DFT results

We ran r2SCAN+rVV10 on the (100) surface of CsHO in Pnma (6.6 Å film) and found that its EA is 0.5 eV.